formula  space group  measured  functional  remark  result
β-CrPO4  Cmcm  -  LDA  not the ground state  total magnetic moment per atom 0.50 Bohr magnetons per atom
CdLi2SiS4  I-4  CdLi2SiS4 (orthorhombic, Pmn21): band gap = 3.76 eV  PBEsol+D3(BJ)  -  calculated band gap E_g 3.31 eV